- InSb-I, point defect Ca_In, 1 out of 16: DFT (PBEsol) substitution energy E_sub -0.24 eV
- AgCu2TiS4 (space group I-42m), Br substituting for S, 1 in 16: r2SCAN meta-GGA substitution energy E_sub -0.69 eV
- Cd2Zn4S5Se (space group Cm): HSE06 hybrid DFT computed maximum bandgap in the neighbourhood of the Fermi energy 2.286 eV, computed occupied-unoccupied gap 2.286 eV
- RuPt8 (space group I4/mmm): optB86b-vdW near-Fermi-level density of states (DOS, window half-width ≈ 0.4 eV) 1.536 states/eV per atom
- SrMnTeO6 (space group P312), (11-20) surface, 10.2 Å film: HSE06 hybrid DFT maximum local spin moment 2.729 μB
- Fe10Si, slab model of the (100) surface, thickness of about 10 Å, with substitution of the outermost Fe by Co: HSE06 hybrid DFT vacuum work function 4.12 eV
- layered LiRhO2 (space group R-3m), Na substituting for Li, 1 in 13: r2SCAN meta-GGA cell length a 3.048 Å, c lattice constant 14.20 Å, average distance from the impurity site to the 6 nearest atoms 2.242 Å, ΔV_atom/V_atom 1.298 %
- YPd4Zn8 (space group C2/m), point defect Al_Zn (12-fold site), 1 out of 16: HSE06 hybrid DFT substitution energy E_sub -0.59 eV
- CoNi3Cu2 (space group P3m1), (11-20) surface, 4.9 Å film: HSE06 hybrid DFT near-Fermi-level density of states (DOS, window half-width ≈ 0.2 eV) 0.324 states/eV per atom, DOS spin polarization near EF 2.81 %, maximum local spin moment 2.257 μB
- Ru5Pt (space group P-6m2), (11-20) surface, 6.8 Å film: DFT-LDA near-Fermi-level density of states (DOS, window half-width ≈ 0.2 eV) 1.343 states/eV per atom
- Zr10Ga2CdIn3 (space group Fmm2): PET-OMat-S (machine-learned potential) bulk elastic modulus 98 GPa
- KScSe2, slab model of the (11-20) surface, about 14 Å thick, orientation given in the ordered crystal's axes, with cesium in place of the outermost potassium: DFT (PBEsol) mean nearest-neighbor separation 2.771 Å, distance between the outermost atomic planes 13.86 Å, nearest-neighbor distance between a substituted site and the rest of the film 3.399 Å
- AuCuSeS3 (space group P21/m): DFT (PBEsol) average volume per atom 19.5 Å³/atom
- V4CP2N (space group P-3m1), neutral N-on-P antisite, 32-atom cell: mBEEF near-Fermi-level density of states (DOS, window half-width ≈ 0.4 eV) 0.588 states/eV per atom
- CsH2I (space group Pmmn), (010) face, d_slab = 11.1 Å: HSE06 hybrid DFT absorptance of the freestanding film at 589 nm 0.000 %, absorptance of the freestanding film at 193 nm 11.69 %
- Be3ZnCd2Se3Te3 (space group P31m), (10-10) face, d_slab = 12.2 Å: HSE06 hybrid DFT computed direct gap Eg,dir 2.682 eV
- InSbSe (space group Pm): r2SCAN+D3(BJ) average volume per atom 33.5 Å³/atom
- TlNbOF4 (space group C2), (100) face, d_slab = 13.9 Å: r2SCAN meta-GGA surface energy γ 0.11 J m-2
- La6Ag5Al, slab model of the (010) surface, roughly 8 Å in thickness, corresponding to a {110} face of the cubic parent: DFT (PBEsol) near-Fermi-level density of states (DOS, window half-width ≈ 0.2 eV) 1.058 states/eV per atom
- Ca2Ag3AlSn4 (space group P-4m2): OFR2 near-Fermi-level density of states (DOS, window half-width ≈ 0.4 eV) 0.224 states/eV per atom
- LaNbO4 (space group P21), neutral point defect Va_La, 24-atom supercell: SCAN total spin magnetic moment of the cell 3 μB, maximum local spin moment 0.667 μB
- NbSi4C5 (space group I-4m2), neutral C-on-Si antisite (site 2 of 2), 50-atom cell, from the pure elements: DFT (PBEsol) ΔEf 3.23 eV
- W2SeTe3 (space group P2/m): rVV10 lowest optical-branch frequency at the BZ center (negative for an imaginary mode) 19.53 1/cm
- Li2AgBiCl6 (space group R3), neutral point defect Bi_Li (site 2 of 2), 30 atoms per supercell, pure elements as reference: r2SCAN+D3(BJ) (remark: doubtful: it includes the strain energy of another functional's geometry) ΔEf 3.71 eV